DFT results

Crystal; Space group; Case; Functional; Remark; Specific surface energy [J m-2]
rhombohedral Al4NP3; R3m, No. 160; (11-20) slab, 3.7 Å film; optB88-vdW; doubtful: it includes the strain energy of another functional's geometry; 0.65
hexagonal LaRuIn; P-62m, No. 189; (10-10) slab, 12.9 Å film; GGA-PBEsol; -; 1.09